Calculated properties

SiO₂/Si₃N₄, N atom (bonded to 3 Si at 1.67 to 1.78 Å; 2.8 Å from the defect's centre; 6.5 Å into the amorphous Si3N4 from the interface) at an N vacancy (charge +1; 4.6 Å into the amorphous Si3N4 from the interface) in a stack; HSE06 (remark: one small model of the interface); ground-state intrinsic atomic orbital (IAO) charge on the nitrogen atom -1.19 e